Within DFT (r2SCAN), interfacial F in the Al(111)/Ti-TiN(111) coincidence interface (Ti-terminated TiN) (most stable interstitial configuration, interfacial area of 0.90 nm² per solute, 13:12 surface-cell matching, rotated 16.1°, strains of -1.7% and -1.7% applied to TiN) (remark: not checked against measurements; an idealized interface, with no sites tried inside the TiN) is found to have a segregation energy from its most stable form, off the lattice sites beside an empty Al site, in bulk Al (negative if bound) of -0.36 eV.